Q: What does PBEsol on HSE06 geometries give for a substitutional Zr impurity at the Al site in AlN (charge state -1, S = 1, approximately C_3v symmetry)?
A: The net spin on all the Al atoms is 0.53 electrons, the net spin on all the N atoms is 0.52 electrons and the net spin on all the Zr atoms is 0.96 electrons.